Calculated properties

With transition-state theory on HSE06-D3(BJ)//r2SCAN+rVV10, we obtain for the reaction O-[C3H9Si]* + CoCp2 → O-Co(C5H5)* + [C3H9Si]C5H5 (CoCp2 = bis(cyclopentadienyl)cobalt) at a full inhibitor layer of (dimethylamino)trimethylsilane (bound by SiMe3(NMe2) + H* → SiC3H9* + C2H7N; 2.8 per nm²) on amorphous SiO2 with 4.1 OH per nm² (1.45 nm² cell, gas at 10 Pa) (remark: not checked against measurements; from a constrained structure, not a true saddle; one patch of a glass that a learned potential made; the final products' energy is unknown; the slab has a lower form; with estimated vibrations) a log10 of the site-normalized net reaction rate in s⁻¹ at 150 °C, with competing channels neglected of -40.8, a log10 of the site-normalized net reaction rate in s⁻¹ at 250 °C, with competing channels neglected of -33.2 and a log10 of the site-normalized net reaction rate in s⁻¹ at 350 °C, with competing channels neglected of -28.0. With transition-state theory on optB88-vdW//r2SCAN+rVV10, we obtain for the reaction [C4H10N]* + Ru(EtCp)2 → EtCp* + [C4H10N]Ru(EtCp) (Ru(EtCp)2 = bis(ethylcyclopentadienyl)ruthenium) at a full inhibitor layer of butylamine (bound by BuNH2 → C4H10N* + ½ H2; 6.1 per nm²) on clean (111) facet of Cu (10 Pa gas pressure, 1.48 nm² cell) (remark: not checked against measurements; a surface atom is drawn up, over an unknown barrier; an inhibitor lifts off the surface, over an unknown barrier; from a constrained structure, not a true saddle; the final products' energy is unknown; with estimated vibrations) a log10 of the site-normalized net reaction rate in s⁻¹ at 150 °C, with competing channels neglected of -58.7, a log10 of the site-normalized net reaction rate in s⁻¹ at 250 °C, with competing channels neglected of -47.6 and a log10 of the site-normalized net reaction rate in s⁻¹ at 350 °C, with competing channels neglected of -40.0. With transition-state theory on HSE06-D3(BJ)//r2SCAN+rVV10, we obtain for the reaction Hf(OiPr)4 → Hf(OiPr)3* + OiPr* (Hf(OiPr)4 = tetraisopropoxohafnium) on a-Al₂O₃ (7.2 OH/nm²) (10 Pa gas pressure, 2.22 nm² cell) (remark: r2SCAN+rVV10 missed its lab check on sticking probabilities; a higher saddle may lie on the way; an unconfirmed saddle; includes a surface proton's move; one patch of a glass that a learned potential made; other bonds change too; the product can fall back, so it assumes a further step that takes 1 s; the saddle may be that of another motion; the slab has a lower form; with estimated vibrations) a log10 of the site-normalized net reaction rate in s⁻¹ at 150 °C, with competing channels neglected of 1.6, a log10 of the site-normalized net reaction rate in s⁻¹ at 250 °C, with competing channels neglected of 1.3, a log10 of the site-normalized net reaction rate in s⁻¹ at 350 °C, with competing channels neglected of 1.1 and a log10 of the site-normalized net reaction rate in s⁻¹ at 450 °C, with competing channels neglected of 0.4. Calculations on the reaction MoCl5 → MoCl4* + Cl* at a full inhibitor layer of 3-hexyne (bound by hexyne → C6H9* + ½ H2; 3.3 per nm²) on clean (110) facet of Mo (10 Pa gas pressure, 1.54 nm² cell) with transition-state theory on optB88-vdW//r2SCAN+rVV10 (remark: not checked against measurements; a product has no bond to the surface, and might desorb; each molecule is taken to wait as the bound ion; from a constrained structure, not a true saddle; the adsorbed precursor is ionized, so this holds only at about one per cell; the product can fall back, so it assumes a further step that takes 1 s; the top may be a constrained point on the way into the layer; with estimated vibrations) yield a log10 of the site-normalized net reaction rate in s⁻¹ at 250 °C, with competing channels neglected of 2.7, a log10 of the site-normalized net reaction rate in s⁻¹ at 400 °C, with competing channels neglected of -0.5 and a log10 of the site-normalized net reaction rate in s⁻¹ at 550 °C, with competing channels neglected of -3.0. Calculations on the reaction [C4H4N]* + Hf(NMe2)4 → NMe2* + [C4H4N]Hf(NMe2)3 (Hf(NMe2)4 = tetrakis(dimethylamido)hafnium) at a full inhibitor layer of pyrrole (bound by pyrrole + OH* → C4H4N* + H2O; 3.3 per nm²) on a-HfO₂ (6.7 OH/nm²) (10 Pa gas pressure, 1.19 nm² cell) with transition-state theory on r2SCAN+rVV10 (remark: not checked against measurements; from a constrained structure, not a true saddle; in the adsorbed product the ligand only bridges to the surface; one patch of a glass that a learned potential made; other bonds change too; the constraint may raise the top; with estimated vibrations) yield a log10 of the site-normalized net reaction rate in s⁻¹ at 150 °C, with competing channels neglected of -14.4, a log10 of the site-normalized net reaction rate in s⁻¹ at 250 °C, with competing channels neglected of -13.1 and a log10 of the site-normalized net reaction rate in s⁻¹ at 350 °C, with competing channels neglected of -12.2. Calculations on the reaction Ru(EtCp)2 → C14H17Ru* + H* (by C-H scission; Ru(EtCp)2 = bis(ethylcyclopentadienyl)ruthenium) at a full inhibitor layer of bis(dimethylamino)dimethylsilane (bound by SiMe2(NMe2)2 → SiC4H12N* + C2H6N*; 1.3 per nm²), less one molecule per cell, on clean (110) facet of W (10 Pa gas pressure, 1.48 nm² cell) with transition-state theory on optB88-vdW//r2SCAN+rVV10 (remark: not checked against measurements; assumes that the H is carried off; with estimated vibrations) yield a log10 of the site-normalized net reaction rate in s⁻¹ at 150 °C, with competing channels neglected of 4.1, a log10 of the site-normalized net reaction rate in s⁻¹ at 250 °C, with competing channels neglected of 4.1 and a log10 of the site-normalized net reaction rate in s⁻¹ at 350 °C, with competing channels neglected of 4.1. Calculations on the reaction RuO3(OH)* + H2 → RuHO2(OH)2* on AlN(0001), with NH2 on three in four of the top Al atoms and NH3 on the rest, carrying the product of N-H* + RuO4 → N-RuO3(OH)* (10 Pa gas pressure, 1.00 nm² cell) with transition-state theory on optB88-vdW//r2SCAN+rVV10 (remark: not checked against measurements; other bonds change too; the polar slab has an unscreened field; the product can fall back, so it assumes a further step that takes 1 s; the reference surface relaxed to a lower form; the surface rearranged as it relaxed; with estimated vibrations) yield a log10 of the site-normalized net reaction rate in s⁻¹ at 150 °C, with competing channels neglected of -21.0, a log10 of the site-normalized net reaction rate in s⁻¹ at 250 °C, with competing channels neglected of -18.0, a log10 of the site-normalized net reaction rate in s⁻¹ at 350 °C, with competing channels neglected of -16.8 and a log10 of the site-normalized net reaction rate in s⁻¹ at 450 °C, with competing channels neglected of -15.9. With transition-state theory on optB88-vdW//r2SCAN+rVV10, we obtain for the reaction Si-H* + HfI4 → Si-I* + HfHI3 on H-capped silicon (100)-(2×1) surface, one H on each atom of the dimers (10 Pa gas pressure, 1.18 nm² cell) (remark: r2SCAN+rVV10 missed its lab check on sticking probabilities) a log10 of the site-normalized net reaction rate in s⁻¹ at 150 °C, with competing channels neglected of -7.0, a log10 of the site-normalized net reaction rate in s⁻¹ at 250 °C, with competing channels neglected of -5.9, a log10 of the site-normalized net reaction rate in s⁻¹ at 350 °C, with competing channels neglected of -5.2 and a log10 of the site-normalized net reaction rate in s⁻¹ at 450 °C, with competing channels neglected of -4.7. Calculations on the reaction O-H* + HfI4 → O-HfI3* + HI on a-TiO₂ (4.1 OH/nm²) (10 Pa gas pressure, 1.46 nm² cell) with transition-state theory on optB88-vdW//r2SCAN+rVV10 (remark: r2SCAN+rVV10 missed its lab check on sticking probabilities; one patch of a glass that a learned potential made) yield a log10 of the site-normalized net reaction rate in s⁻¹ at 150 °C, with competing channels neglected of 4.0, a log10 of the site-normalized net reaction rate in s⁻¹ at 250 °C, with competing channels neglected of 3.9, a log10 of the site-normalized net reaction rate in s⁻¹ at 350 °C, with competing channels neglected of 3.9 and a log10 of the site-normalized net reaction rate in s⁻¹ at 450 °C, with competing channels neglected of 3.9. Calculations on the reaction C3H9Si* + H2O → C3H10OSi + H* at a full inhibitor layer of (dimethylamino)trimethylsilane (bound by SiMe3(NMe2) + H* → SiC3H9* + C2H7N; 2.7 per nm²) on amorphous MoO3 with 4.1 OH per nm² (a model of molybdenum's native oxide) (1.46 nm² cell, gas at 10 Pa) with transition-state theory on HSE06-D3(BJ)//r2SCAN+rVV10 (remark: r2SCAN+rVV10 missed its lab check on layers' densities and losses; an approximate top, which may be no true saddle; one patch of a glass that a learned potential made; the loss may only thin the layer; with estimated vibrations) yield a log10 of the site-normalized net reaction rate in s⁻¹ at 150 °C, with competing channels neglected of -12.8, a log10 of the site-normalized net reaction rate in s⁻¹ at 250 °C, with competing channels neglected of -10.2, a log10 of the site-normalized net reaction rate in s⁻¹ at 350 °C, with competing channels neglected of -8.5 and a log10 of the site-normalized net reaction rate in s⁻¹ at 450 °C, with competing channels neglected of -7.2. With transition-state theory on optB88-vdW//r2SCAN+rVV10, we obtain for the reaction Ge-H* + BuSH → Ge-SBu* + H2 (BuSH = butanethiol) on Ge(100)-(2×1), with one H on each dimer atom (1.28 nm² cell, gas at 10 Pa) (remark: r2SCAN+rVV10 missed its lab check on sticking probabilities) a log10 of the site-normalized net reaction rate in s⁻¹ at 150 °C, with competing channels neglected of -12.5, a log10 of the site-normalized net reaction rate in s⁻¹ at 250 °C, with competing channels neglected of -10.1, a log10 of the site-normalized net reaction rate in s⁻¹ at 350 °C, with competing channels neglected of -8.5 and a log10 of the site-normalized net reaction rate in s⁻¹ at 450 °C, with competing channels neglected of -7.4. Calculations on the reaction N-H* + Mo(MeCp)(CO)2(NO) → N-Mo(CO)2(NO)* + MeCpH (Mo(MeCp)(CO)2(NO) = dicarbonyl(methylcyclopentadienyl)(nitrosyl)molybdenum) at a full inhibitor layer of acetylacetone (enol) (bound by Hacac + NH2* → C5H7O2* + NH3; 3.4 per nm²), less one molecule per cell, on amorphous Si₃N₄, surface groups: 4.3 NH₂/nm² + 4.3 NH/nm² (10 Pa gas pressure, 1.16 nm² cell) with transition-state theory on r2SCAN+rVV10 (remark: not checked against measurements; an unconfirmed saddle; its edge-sharing tetrahedra may be unusually reactive; one patch of a glass that a learned potential made; the separated products may be too high; the slab has a lower form; with estimated vibrations) yield a log10 of the site-normalized net reaction rate in s⁻¹ at 150 °C, with competing channels neglected of -21.6, a log10 of the site-normalized net reaction rate in s⁻¹ at 250 °C, with competing channels neglected of -17.9 and a log10 of the site-normalized net reaction rate in s⁻¹ at 350 °C, with competing channels neglected of -15.4. With transition-state theory on optB88-vdW//r2SCAN+rVV10, we obtain for the reaction O-H* + MoO2Cl2 → O-MoO2Cl* + HCl at a full inhibitor layer of butanethiol (bound by BuSH + OH* → C4H9S* + H2O; 3.0 per nm²), less one molecule per cell, on hydroxylated monoclinic ZrO2(-111), with 4.5 bridging OH per nm² (1.33 nm² cell, gas at 10 Pa) (remark: not checked against measurements; from a constrained structure, not a true saddle; the products lie above the transition state; the separated products may be too high; with estimated vibrations) a log10 of the site-normalized net reaction rate in s⁻¹ at 250 °C, with competing channels neglected of 0.9, a log10 of the site-normalized net reaction rate in s⁻¹ at 400 °C, with competing channels neglected of 3.7 and a log10 of the site-normalized net reaction rate in s⁻¹ at 550 °C, with competing channels neglected of 3.7. Calculations on the reaction O-H* + Hf(NMe2)4 → O-Hf(NMe2)3* + HNMe2 (Hf(NMe2)4 = tetrakis(dimethylamido)hafnium) at a full inhibitor layer of acetylacetone (enol) (bound by Hacac + OH* → C5H7O2* + H2O; 2.8 per nm²) on Cu₂O(100) with 5.6×10¹⁴ cm⁻² bridging OH (copper native oxide model) (10 Pa gas pressure, 1.43 nm² cell) with transition-state theory on r2SCAN+rVV10 (remark: not checked against measurements; with estimated vibrations) yield a log10 of the site-normalized net reaction rate in s⁻¹ at 150 °C, with competing channels neglected of -23.7, a log10 of the site-normalized net reaction rate in s⁻¹ at 250 °C, with competing channels neglected of -20.2 and a log10 of the site-normalized net reaction rate in s⁻¹ at 350 °C, with competing channels neglected of -17.8. With transition-state theory on rev-vdW-DF2//r2SCAN+rVV10, we obtain for the reaction EtOH → OEt* + H* (by O-H scission; EtOH = ethanol) on clean (0001) facet of Ru (10 Pa gas pressure, 1.01 nm² cell) (remark: this method missed its lab check on sticking probabilities; assumes that the H is carried off; with estimated vibrations) a log10 of the site-normalized net reaction rate in s⁻¹ at 150 °C, with competing channels neglected of 3.8, a log10 of the site-normalized net reaction rate in s⁻¹ at 250 °C, with competing channels neglected of 3.2, a log10 of the site-normalized net reaction rate in s⁻¹ at 350 °C, with competing channels neglected of 2.8 and a log10 of the site-normalized net reaction rate in s⁻¹ at 450 °C, with competing channels neglected of 2.6. Calculations on the reaction O-H* + Hf(NMe2)4 → O-Hf(NMe2)3* + HNMe2 (Hf(NMe2)4 = tetrakis(dimethylamido)hafnium) at a full inhibitor layer of acetylacetone (enol) (bound by Hacac + OH* → C5H7O2* + H2O; 3.1 per nm²), less one molecule per cell, on a-Ta₂O₅ (4.7 OH/nm²) (10 Pa gas pressure, 1.27 nm² cell) with transition-state theory on rev-vdW-DF2//r2SCAN+rVV10 (remark: not checked against measurements; one patch of a glass that a learned potential made; other bonds change too; the slab has a lower form; with estimated vibrations) yield a log10 of the site-normalized net reaction rate in s⁻¹ at 150 °C, with competing channels neglected of 4.1, a log10 of the site-normalized net reaction rate in s⁻¹ at 250 °C, with competing channels neglected of 4.1 and a log10 of the site-normalized net reaction rate in s⁻¹ at 350 °C, with competing channels neglected of 4.0. Calculations on the reaction [C5H7O2]* + HfCl4 → Cl* + [C5H7O2]HfCl3* at a full inhibitor layer of acetylacetone (enol) (bound by Hacac → C5H7O2* + ½ H2; 3.4 per nm²), less one molecule per cell, on pristine TiN(100) (10 Pa gas pressure, 1.78 nm² cell) with transition-state theory on optB88-vdW//r2SCAN+rVV10 (remark: not checked against measurements; from a constrained structure, not a true saddle; in the adsorbed product the ligand only bridges to the surface; the product can fall back, so it assumes a further step that takes 1 s; the top may be a constrained point on the way into the layer; with estimated vibrations) yield a log10 of the site-normalized net reaction rate in s⁻¹ at 150 °C, with competing channels neglected of 2.3, a log10 of the site-normalized net reaction rate in s⁻¹ at 250 °C, with competing channels neglected of -0.6 and a log10 of the site-normalized net reaction rate in s⁻¹ at 350 °C, with competing channels neglected of -2.6. Calculations on the reaction O-[C4H12NSi]* + MoCl5 → O-MoCl4* + [C4H12NSi]Cl* at a full inhibitor layer of bis(dimethylamino)dimethylsilane (bound by SiMe2(NMe2)2 + H* → SiC4H12N* + C2H7N; 1.9 per nm²), less one molecule per cell, on model Ru native oxide: disordered RuO₂ overlayer on Ru(0001), 3.8 OH per nm² (10 Pa gas pressure, 1.57 nm² cell) with transition-state theory on r2SCAN+rVV10 (remark: not checked against measurements; a lower path may exist; from a constrained structure, not a true saddle; its electronic state is in doubt; one patch of a glass that a learned potential made; the final products' energy is unknown; with estimated vibrations) yield a log10 of the site-normalized net reaction rate in s⁻¹ at 250 °C, with competing channels neglected of -40.4, a log10 of the site-normalized net reaction rate in s⁻¹ at 400 °C, with competing channels neglected of -28.5 and a log10 of the site-normalized net reaction rate in s⁻¹ at 550 °C, with competing channels neglected of -20.9. Calculations on the reaction O-H* + MoOF4 → O-MoF4(OH)* on wurtzite-type CoO(0001) surface with a bridging OH coverage of 5.7 nm⁻² (model of the native oxide of Co) (10 Pa gas pressure, 1.40 nm² cell) with transition-state theory on optB88-vdW//r2SCAN+rVV10 (remark: r2SCAN+rVV10 missed its lab check on sticking probabilities; a higher saddle may lie on the way; includes a rearrangement of the surface; its electronic state is in doubt; other bonds change too; the product can fall back, so it assumes a further step that takes 1 s; this method nearly closes the oxide's gap; with estimated vibrations) yield a log10 of the site-normalized net reaction rate in s⁻¹ at 150 °C, with competing channels neglected of -10.6, a log10 of the site-normalized net reaction rate in s⁻¹ at 250 °C, with competing channels neglected of -8.5, a log10 of the site-normalized net reaction rate in s⁻¹ at 350 °C, with competing channels neglected of -7.0 and a log10 of the site-normalized net reaction rate in s⁻¹ at 450 °C, with competing channels neglected of -6.0.